Simulation summary

* Ag₁₂Au₄FeMn (P1̄, #2): PBEsol E_mix (ref. MnAu₂Ag₆ and FeAu₂Ag₆, both C2/m) -1.228 meV/atom, Hill-averaged Poisson ratio 0.373, polycrystalline longitudinal sound velocity 3.827 km/s, speed of sound (shear waves, polycrystal) 1.724 km/s, Debye temperature derived from elastic moduli 228.0 K